Calculated properties

According to ωB97X-D3(BJ), gaseous LaH(NEtMe)2⁻ (doublet, anion of: bis(ethylmethylamido)hydridolanthanum) has a La Hirshfeld charge of 0.10 e, a partial charge (Hirshfeld) of the lone H on central La of -0.32 e, a Hirshfeld charge on each ethylmethylamido ligand of -0.39 e, an unpaired spin population on lanthanum from Hirshfeld analysis of 0.92, a Hirshfeld spin population of the monatomic H ligand on the central La of 0.01 and a Hirshfeld spin population on each ethylmethylamido ligand of 0.03.